Computed values

r2SCAN run on GaSe co-doped with 10^19 cm⁻³ Cd and 10^20.7 cm⁻³ Te and grown at 900 °C with an anion share of 1 finished: log10 hole carrier concentration (cm-3) = 18.30, acceptor binding energy = 0.124 eV, solid solubility as log10(atoms/cm³) = 18.05, supersaturation expressed as a chemical potential difference = 0.384 eV
HSE (33% exact exchange) defect energies in mass action run on SnS containing 10^19.7 Na atoms/cm³, grown at 400 °C and anion richness 1 (0 = anion-poor, 1 = anion-rich) finished: log10 hole carrier concentration (cm-3) = 19.70, log₁₀(compensating charge density/cm⁻³) = 15.59, supersaturation expressed as a chemical potential difference = 0.0750 eV